First-principles data

| Formula | System | Method | Remark | (+1/0) charge transition level above the a-In₂O₃ VBM [eV] |
|---|---|---|---|---|
| an In vacancy with added 2 H near the interface of amorphous HfO2 on amorphous In2O3 | 3.0 Å into the amorphous In2O3 from interface 1 | HISS | one site in one model; one charge is only metastable; the glass itself may hold the carrier; includes a wider rearrangement of the stack; the same calculation in HSE06 missed its lab check | 3.42 |